Simulation summary

| formula | method | interfacial energy σ [J/m^2] |
|---|---|---|
| PtTe2 on c-BN(110) | r²SCAN | 2.99 |
| GdSi2 on Si(001), with segregated Be | r²SCAN | 0.67 |